At the HSE06 on r²SCAN geometries level, an O atom (bonded to 1 In and 3 Zn; 3.81 Å from the defect) at an O vacancy holding two H (charge 0; as two H on metals; the missing O was bonded to 2 In and 2 Zn; nearest metals Zn at 2.1 Å, Zn at 2.1 Å, In at 2.2 Å, In at 2.8 Å and Zn at 3.2 Å) in amorphous In-Zn-O with In:Zn = 1:5 (remark: such values missed their lab check; a learned potential made the glass) shows a ¹⁷O QCC (C_Q) of 2.04 MHz.
At the r²SCAN level, an O atom (bonded to 2 In, 1 Ga and 1 Zn; 3.52 Å from the defect) at an O vacancy holding one H (charge -1; as H on metal; the missing O was bonded to 2 In and 2 Ga; nearest metals Ga at 1.7 Å, Ga at 1.9 Å, In at 2.9 Å, In at 3.4 Å and In at 3.4 Å) in amorphous In-Ga-Zn-O (In:Ga:Zn = 3:2:1) (remark: such values missed their lab check; a learned potential made the glass; it may ionize in a larger cell; metals trap two of the electrons, and in HSE06 such forms are almost never as stable as charge +1; includes a lasting rearrangement of the glass) shows a ¹⁷O QCC (C_Q) of 2.61 MHz and an asymmetry ηQ of the quadrupole coupling tensor of 0.87.
According to r²SCAN, an O atom (bonded to 1 In and 2 Ga; 3.21 Å from the defect) at an O vacancy holding one H (charge -1; as H on metal; the missing O was bonded to 1 In and 2 Ga; nearest metals Ga at 1.6 Å, In at 1.7 Å, Ga at 2.1 Å, Ga at 3.2 Å and Ga at 3.8 Å) in amorphous In-Ga-O with In:Ga = 1:2 (remark: such values missed their lab check; a learned potential made the glass; metals trap two of the electrons, and in HSE06 such forms are almost never as stable as charge +1) has a ¹⁷O QCC (C_Q) of 4.61 MHz and an asymmetry ηQ of the quadrupole coupling tensor of 0.52.
According to HSE06 on r²SCAN geometries, an O atom (bonded to 1 In and 2 Zn; 3.13 Å from the defect) at interstitial H (charge -1; as H on metal; nearest metals Ga at 1.6 Å, Ga at 2.7 Å, Ga at 2.9 Å, Zn at 3.2 Å and Zn at 3.4 Å) in amorphous In-Ga-Zn oxide (In:Ga:Zn = 1:2:1) (remark: such values missed their lab check; a learned potential made the glass; usually not the lowest form at this charge) has a ¹⁷O QCC (C_Q) of 5.63 MHz.
At the LAK on r²SCAN geometries level, an O atom (bonded to 2 In and 1 Zn; to 3 In and 1 Zn without the defect; 2.72 Å from the defect) at interstitial H (charge -1; as H on metal; nearest metals In at 1.9 Å, In at 2.0 Å, Zn at 2.5 Å, In at 3.0 Å and In at 3.6 Å) in amorphous In-Ga-Zn-O (In:Ga:Zn = 10:1:1) (remark: such values missed their lab check; a learned potential made the glass; usually not the lowest form at this charge) shows a ¹⁷O QCC (C_Q) of 2.95 MHz.
At the r²SCAN level, an O atom (bonded to 3 In and 1 Ga; to 3 In without the defect; 3.62 Å from the defect) at interstitial H (charge +1; as a hydroxyl; nearest metals Ga at 2.3 Å, Ga at 2.6 Å, In at 2.7 Å, Zn at 3.2 Å and In at 3.2 Å) in amorphous In-Ga-Zn-O (In:Ga:Zn = 4:1:1) (remark: such values missed their lab check; a learned potential made the glass) shows a ¹⁷O QCC (C_Q) of -1.46 MHz and an asymmetry ηQ of the quadrupole coupling tensor of 0.68.
According to LAK on r²SCAN geometries, an O atom (bonded to 1 In and 3 Zn; 3.74 Å from the defect) at an O vacancy (charge +2; the missing O was bonded to 2 In and 2 Zn; nearest metals Zn at 2.1 Å, In at 2.2 Å, In at 2.6 Å, Zn at 2.8 Å and Zn at 3.1 Å) in amorphous In-Ga-Zn oxide (In:Ga:Zn = 5:1:6) (remark: such values missed their lab check; a learned potential made the glass; the sign means little, as η is near 1) has a ¹⁷O QCC (C_Q) of -1.47 MHz.
At the HSE06 on r²SCAN geometries level, an O atom (bonded to 1 In and 2 Ga; 3.28 Å from the defect) at an O vacancy (charge 0; the missing O was bonded to 1 In and 2 Ga; nearest metals Ga at 1.6 Å, In at 1.7 Å, Ga at 2.8 Å, Ga at 3.2 Å and Ga at 3.6 Å) in amorphous In-Ga-Zn-O (In:Ga:Zn = 2:3:1) (remark: such values missed their lab check; a learned potential made the glass; includes a lasting rearrangement of the glass) shows a ¹⁷O QCC (C_Q) of 5.77 MHz.
According to LAK on r²SCAN geometries, an O atom (bonded to 4 Zn; 2.69 Å from the defect) at interstitial H (charge +1; as a hydroxyl; nearest metals Zn at 2.3 Å, Zn at 2.5 Å, Zn at 2.5 Å, Zn at 2.5 Å and In at 2.6 Å) in amorphous In-Zn-O with In:Zn = 1:3 (remark: such values missed their lab check; a learned potential made the glass) has a ¹⁷O QCC (C_Q) of -2.24 MHz.
According to HSE06 on r²SCAN geometries, an O atom (bonded to 2 In and 2 Zn at 1.92 to 2.58 Å) in amorphous In-Zn-O with In:Zn = 1:2 (defect-free, melt-quenched sample 4) (remark: such values missed their lab check; a learned potential made the glass) has a ¹⁷O QCC (C_Q) of 3.30 MHz.
At the HSE06 on r²SCAN geometries level, an O atom (of a hydroxyl; neighbours Zn at 2.08 Å (which has 5 O), In at 2.17 Å (6 O), In at 2.32 Å (6 O); H at 0.981 Å; 0.98 Å from the defect) at interstitial H (charge -1; as a hydroxyl; nearest metals In at 2.2 Å, In at 2.5 Å, Zn at 2.5 Å, In at 2.9 Å and Zn at 3.2 Å) in amorphous In-Zn-O with In:Zn = 2:1 (remark: such values missed their lab check; a learned potential made the glass; it may ionize in a larger cell; metals trap two of the electrons, and in HSE06 such forms are almost never as stable as charge +1) shows a ¹⁷O QCC (C_Q) of -5.88 MHz and an asymmetry ηQ of the quadrupole coupling tensor of 0.56.
According to LAK on r²SCAN geometries, an O atom (bonded to 4 In; 3.25 Å from the defect) at two interstitial H from a split H2 (charge 0; as one H on metal and a hydroxyl; the metals nearest to either H are In at 1.9 Å, In at 2.4 Å, Ga at 2.4 Å, In at 2.5 Å and In at 2.9 Å) in amorphous In-Ga oxide (In:Ga = 3:1) (remark: such values missed their lab check; a learned potential made the glass) has a ¹⁷O QCC (C_Q) of 2.27 MHz.
According to HSE06 on r²SCAN geometries, an O atom (bonded to 1 In, 2 Ga and 1 Zn; 3.33 Å from the defect) at interstitial H (charge -1; as H on metal; nearest metals Zn at 1.7 Å, Zn at 1.9 Å, In at 2.3 Å, Ga at 2.4 Å and Zn at 3.1 Å) in amorphous In-Ga-Zn-O (In:Ga:Zn = 5:1:3) (remark: such values missed their lab check; a learned potential made the glass; usually not the lowest form at this charge) has a ¹⁷O QCC (C_Q) of -3.37 MHz.
According to HSE06 on r²SCAN geometries, an O atom (bonded to 3 Ga at 1.82 to 1.90 Å) in amorphous Ga-Zn-O with Ga:Zn = 5:1 (defect-free, melt-quenched sample 6) (remark: such values missed their lab check; a learned potential made the glass) has a ¹⁷O QCC (C_Q) of 5.31 MHz.
According to LAK on r²SCAN geometries, an O atom (bonded to 3 Ga; to 2 Ga without the defect; 3.55 Å from the defect) at an O vacancy (charge +2; the missing O was bonded to 3 Ga; nearest metals Ga at 1.4 Å, Ga at 2.2 Å, Ga at 2.4 Å, Ga at 3.4 Å and Ga at 3.5 Å) in amorphous In-Ga-O with In:Ga = 1:5 (remark: such values missed their lab check; a learned potential made the glass; the structure isn't a minimum in HSE06; includes a lasting rearrangement of the glass) has a ¹⁷O QCC (C_Q) of 4.62 MHz.
According to HSE06 on r²SCAN geometries, an O atom (bonded to 3 In; to 4 In without the defect; 2.94 Å from the defect) at an O vacancy with one H 3.4 Å away (charge -1; as H on metal; the missing O was bonded to 3 In and 1 Zn; the metals nearest to the vacant site are In at 1.7 Å, In at 2.0 Å, In at 2.4 Å, In at 2.5 Å and Zn at 3.7 Å) in amorphous In-Zn-O with In:Zn = 5:1 (remark: such values missed their lab check; a learned potential made the glass; the structure isn't a minimum in HSE06; it may ionize in a larger cell; metals trap two of the electrons, and in HSE06 such forms are almost never as stable as charge +1) has a ¹⁷O QCC (C_Q) of 4.14 MHz.